DFT results

| compound | symmetry | functional | E(VB) − E(VB−1) [eV] |
|---|---|---|---|
| SrBa2TeO6 | No. 225 | DFT (r2SCAN) | 0.00 |
| GaHgLiF6 | No. 163 | DFT (r2SCAN) | 0.00 |
| AsOCl (arsenic oxychloride) | No. 5 | r2SCAN+rVV10 | 0.64 |
| Zn2V2O7 (zinc pyrovanadate) | No. 2 | DFT (r2SCAN) | 0.22 |
| La2CN3I | No. 65 | DFT (r2SCAN) | 0.34 |
| TmNa3Cl6 | No. 148 | r2SCAN+rVV10 | 0.00 |
| TiRaF6 | No. 166 | DFT (r2SCAN) | 0.27 |
| BaZnO2 (barium zincate) | No. 63 | DFT (r2SCAN) | 0.11 |
| LiTlCrO4 | P63 | DFT (r2SCAN) | 0.09 |
| Na2W4O13 (sodium tetratungstate) | No. 12 | DFT (r2SCAN) | 0.08 |
| Li3KGeO4 | No. 2 | DFT (r2SCAN) | 0.01 |
| Rb2HoYS4 | P2/m | r2SCAN+rVV10 | 0.00 |
| RbSnICl2 | P21/m | r2SCAN+rVV10 | 0.00 |
| Cd4Te4O14 | No. 2 | DFT (r2SCAN) | 0.00 |
| C7H13CoN6 | No. 11 | r2SCAN+rVV10 | 0.00 |
| orthorhombic lanthanum tantalate | - | DFT (r2SCAN) | 0.00 |
| In2Se3 (indium(III) selenide) | No. 141 | r2SCAN+rVV10 | 0.05 |
| BeTlNaCl4 | No. 11 | r2SCAN+rVV10 | 0.00 |
| La2(SeO3)3 (lanthanum selenite) | No. 2 | DFT (r2SCAN) | 0.03 |
| chalcopyrite copper aluminum disulfide | - | DFT (r2SCAN) | 0.09 |
| ZnSrAsI | No. 166 | r2SCAN+rVV10 | 0.00 |
| C30H38N6O2 | No. 2 | r2SCAN+rVV10 | 0.55 |
| KSmP2S6 | P21 | DFT (r2SCAN) | 0.00 |
| RbFr2AsF6 | No. 225 | DFT (r2SCAN) | 2.77 |
| Sr2YNbO6 (strontium yttrium niobate) | No. 201 | DFT (r2SCAN) | 0.00 |
| α-BiI | C2/m | r2SCAN+rVV10 | 0.08 |
| GaAuTe | No. 14 | r2SCAN+rVV10 | 0.85 |
| HfCeSr2As4 | No. 10 | r2SCAN+rVV10 | 0.00 |
| C11H19NO6 | No. 2 | r2SCAN+rVV10 | 0.00 |
| C5H11NO5 | No. 9 | r2SCAN+rVV10 | 0.00 |
| Pb2O5Se | No. 12 | DFT (r2SCAN) | 0.07 |
| C9H5N3 | No. 14 | r2SCAN+rVV10 | 0.00 |